Simulation summary

Ti2Mo2C3 in R-3m, N substituting for C (next to 6 Ti), 1 in 12 | r2SCAN | density of states within about 0.4 eV of the Fermi level: 0.292 states/eV per atom
hexagonal TaRh₂ in P6₃/mmc | r2SCAN | lattice constant a: 4.390 Å | lattice constant c: 5.429 Å